DFT results

Within WC, orthorhombic LiNa5S6 [Amm2] (+1.6% isotropic strain within the (010) plane) is found to have a hole mass (harmonic mean over directions) of 0.975 m_e, an energy relative to the unstrained cell of 2.166 meV/atom and a mean in-plane stress, positive in tension of 0.983 GPa. Within r2SCAN meta-GGA, Cu3Au-type InAg3 is found to have a bulk modulus of 92 GPa. tetragonal ordered MgSe0.25Te0.75 [P-4m2] (-0.75% isotropic strain within the (100) plane) was studied in revPBE, where its calculated smallest direct gap equals 2.341 eV. Within DFT (PBEsol), trigonal CuLiIBr [P3m1] is found to have a static permittivity of 6.2. Within DFT-LDA, rhombohedral La2GeI2 [R-3m] is found to have an elastic constant C33 of 32.40 GPa, an elastic constant C44 of 10.42 GPa and a Poisson's ratio (Hill average) of 0.260. Within GFN1-xTB (tight binding), zinc-blende Sn0.5Ge0.5 is found to have a bulk modulus of 65 GPa. monoclinic GeTi2O6 [C2] was studied in r2SCAN meta-GGA, where its energy of formation equals -2.72 eV per atom. Zr2WSiO8 [R3m] (+0.75% uniaxial strain along [0001]) was studied in r2SCAN meta-GGA, where its energy relative to the unstrained cell equals 0.285 meV/atom and its uniaxial stress, positive in tension equals 0.518 GPa. rhombohedral ordered Cd0.8Mg0.2Te [R3m] was studied in PET-MAD-S 1.6 (machine-learned potential), where its volume equals 34.9 Å³ per atom. trigonal InScS3 [P3m1] was studied in r2SCAN+D3(BJ), where its volume equals 24.3 Å³ per atom. Within EAM (force field), hcp Al [P63/mmc] is found to have a bulk modulus of 81 GPa. Experiment gives Al (Fm-3m) a bulk modulus of 70 GPa (approximate). Within DFT (PBE), rock-salt HfN [Fm-3m] is found to have a density of states within about 0.2 eV of the Fermi level of 0.316 states/eV per atom, a mean Fermi velocity of 10.57 10⁵ m/s, a shear modulus (Hill average) of 156.7 GPa, a Young's modulus (Hill average) of 394.4 GPa, an elastic constant C11 of 592.6 GPa and an elastic constant C12 of 111.7 GPa. In the lab, it shows a shear modulus of 202 GPa (cubic), a Young's modulus of 420 GPa (ceramic, 298 K, stoichiometric, porosity unknown), a C11 of 679 GPa (rock salt) and a C12 of 119 GPa (rock salt). monoclinic ordered Ge1.5Si1.5N4 [C2] was studied in DFT (PBE), where its calculated band gap equals 3.05 eV. monoclinic AlSc3B2N6 [Cm] was studied in r2SCAN meta-GGA, where its mean electron mass equals 1.58 electron masses. tetragonal Cu3Ag2Pt [P4mm] was studied in DFT (PBE), where its calculated band gap equals 0.00 eV. Within GW (G0W0 from PBE), wurtzite CuH is found to have a calculated smallest direct gap of 1.563 eV. Within r2SCAN meta-GGA, Heusler MnCo2Ti (remark: doubtful) is found to have an elastic Debye temperature of 518.9 K. Within DFT (PBEsol), RuAl2 [I4/mmm] is found to have a shear modulus (Hill average) of 127.4 GPa, a Young's modulus (Hill average) of 308.8 GPa, an elastic constant C11 of 306.2 GPa, an elastic constant C12 of 120.4 GPa, an elastic constant C13 of 117.8 GPa and an elastic constant C33 of 285.2 GPa. rhombohedral ZnCuSTe [R3m] was studied in MACE-MPA-0 (machine-learned potential), where its shear modulus (Hill average) equals 14.86 GPa, its Young's modulus (Hill average) equals 40.73 GPa, its elastic constant C11 equals 74.05 GPa, its elastic constant C12 equals 40.83 GPa, its elastic constant C13 equals 37.16 GPa and its elastic constant C33 equals 93.07 GPa. Within HSE06@PBE, cubic BaF2 [Fm-3m] (-2% biaxial strain in the (110) plane) is found to have a calculated smallest direct gap of 8.787 eV. As measured, unstrained BaF2 (fluorite, Fm-3m) has a smallest direct gap of 11.0 eV (single crystal, Γ15-Γ1 interband transition, above exciton peak, reflection spectra). Al2Nb [P6/mmm] (on the lattice of Al2Mo) was studied in DFT (PBE), where its calculated band gap equals 0.00 eV. Within PET-OMAD-S (machine-learned potential), rhombohedral ZnSnTe2 [R-3m] is found to have a shear modulus (Hill average) of 19.36 GPa, a Young's modulus (Hill average) of 51.39 GPa, an elastic constant C11 of 70.70 GPa, an elastic constant C12 of 36.67 GPa, an elastic constant C13 of 38.92 GPa and an elastic constant C33 of 76.28 GPa. GaBP2 [P-4m2] was studied in rSCAN (remark: without LO-TO splitting), where its top optical phonon equals 684 cm⁻¹. LaH3 [Fm-3m] (-1% uniaxial strain along [110]) was studied in MACE-MPA-0 (machine-learned potential), where its energy relative to the unstrained cell equals 0.394 meV/atom and its uniaxial stress, positive in tension equals -1.168 GPa. Within DFT (PBE), a two-dimensional (2D) nanosheet of GeO is found to have a mean distance to the nearest neighbour of 1.952 Å, a height between the outermost atoms of 2.350 Å, a lattice constant b of 5.207 Å and a mean distance from the Ge site to its 4 nearest neighbours of 2.139 Å. Within SevenNet-l3i5+D3(BJ) (machine-learned potential), rhombohedral AlInO3 [R32] (-2% isotropic strain within the (10-10) plane) is found to have a volume of 10.5 Å³ per atom. Within DFT-LDA, hexagonal TiSTe [P-6m2] (remark: doubtful: it includes the strain energy of another functional's geometry) is found to have an energy of formation of -0.93 eV per atom. orthorhombic Sn8AuPd [C222] was studied in rSCAN (remark: doubtful: it includes the strain energy of another functional's geometry), where its energy of formation equals -0.06 eV per atom. monoclinic PdZrNb2Si4 [Pm] was studied in rev-vdW-DF2, where its calculated band gap equals 0.00 eV. orthorhombic TiHfSi2O8 [Pmmm] (-4.5% isotropic strain within the (010) plane) was studied in DFT (PBEsol), where its hole mass (harmonic mean over directions) equals 2.072 m_e, its energy relative to the unstrained cell equals 92.06 meV/atom and its mean in-plane stress, positive in tension equals -36.49 GPa. monoclinic Pb3Si4C5Ge2 [Cm] was studied in r2SCAN meta-GGA, where its density of states within about 0.4 eV of the Fermi level equals 0.243 states/eV per atom. A two-dimensional (2D) nanosheet of BiCl3 (at the lattice parameters of YCl3) was studied in HSE06 hybrid DFT, where its electron affinity equals 4.05 eV.